compound, space group, system, method, remark, result
Co5RhPt2, P3m1, -, PBEsol, doubtful, largest local spin magnetic moment μ_spin 1.813 Bohr magnetons
CsMnCl3, Pm-3m, -, PBEsol+U, -, largest local spin magnetic moment μ_spin 4.624 Bohr magnetons
triclinic C10H10FeN4O10, P-1, at 4.5 GPa, r²SCAN, "doubtful: the cells may be in different spin or electronic states, so their differences needn't come from the stated change", largest local spin magnetic moment μ_spin 3.584 Bohr magnetons
tetragonal Cs4CrSe4, I-42m, lattice parameters set to Cs4CrTe4 values, PBEsol, -, largest local spin magnetic moment μ_spin 2.015 Bohr magnetons; E_MAE (easy axis > 0) 0.005 meV atom⁻¹; magnetocrystalline anisotropy energy density (positive for an easy axis) 0.018 MJ/m³; orbital moment of the most magnetic element -0.032 Bohr magnetons
cubic Rb3CrTe4, I-43m, (001) in-plane biaxial strain of -0.5%, HSE06, -, largest local spin magnetic moment μ_spin 2.932 Bohr magnetons
rhombohedral IrAuF6, R-3, -, LC-ωPBE, -, largest local spin magnetic moment μ_spin 1.449 Bohr magnetons
Ta2MnS2Se4, P3m1, -, r2SCAN+rVV10, -, largest local spin magnetic moment μ_spin 3.533 Bohr magnetons
MnCN2, P63/mmc, -, LDA, not the ground state; doubtful: it relaxed to a cell whose proportions differ from the given one's by over 8%, largest local spin magnetic moment μ_spin 1.896 Bohr magnetons
rhombohedral Sr8NbRuO12, R-3, -, HSE06, -, largest local spin magnetic moment μ_spin 0.831 Bohr magnetons
orthorhombic KVWO6, Ima2, -, r²SCAN, -, largest local spin magnetic moment μ_spin 0.000 Bohr magnetons
trigonal Tl2LiMnH6, P-3m1, -, HSE06, -, largest local spin magnetic moment μ_spin 1.740 Bohr magnetons
trigonal Cd2NiO3, P-3m1, magnetic configuration: parallel, HSE06, -, largest local spin magnetic moment μ_spin 1.706 Bohr magnetons
rhombohedral Mg3ZnV2O8, R-3m, -1.2% strain applied along the [0001] axis, PBEsol, -, largest local spin magnetic moment μ_spin 0.961 Bohr magnetons; E_strain 1.078 meV atom⁻¹; σ_uniaxial (tensile > 0) -2.535 GPa
rhombohedral OsP6O12, R-3, -, HSE06+D3(BJ), -, largest local spin magnetic moment μ_spin 2.236 Bohr magnetons
rhombohedral Mg2In3MnS8, R-3m, at 1.5 GPa, HSE06, -, largest local spin magnetic moment μ_spin 4.167 Bohr magnetons
monoclinic Mg2ZrMnN4, P2/m, -, AM05, -, largest local spin magnetic moment μ_spin 2.644 Bohr magnetons
monoclinic H4FeO2Br2, C2/m, magnetic configuration: parallel, MVS, -, largest local spin magnetic moment μ_spin 3.638 Bohr magnetons
BaNiS2O8, R-3, -, LDA, -, largest local spin magnetic moment μ_spin 1.613 Bohr magnetons
CuMoO4-III, P-1, +2% biaxial strain in the (001) plane, HSE06, -, largest local spin magnetic moment μ_spin 0.757 Bohr magnetons
triclinic C12H11Cl3CoN6, P-1, at 1 GPa, optB86b-vdW, -, largest local spin magnetic moment μ_spin 2.401 Bohr magnetons
cubic In2MnZnF6, Fm-3m, -1% strain applied along the [110] axis, HSEsol, -, largest local spin magnetic moment μ_spin 4.435 Bohr magnetons
cubic W2MoNi, Fm-3m, lattice parameters set to Ti2MoNi values, BEEF-vdW, -, largest local spin magnetic moment μ_spin 0.000 Bohr magnetons
orthorhombic YInMn2O7, Imma, -, HSEsol, -, largest local spin magnetic moment μ_spin 3.024 Bohr magnetons
rhombohedral CdCr2GeO6, R3, lattice parameters set to CdCr2SnO6 values, WC, -, largest local spin magnetic moment μ_spin 2.628 Bohr magnetons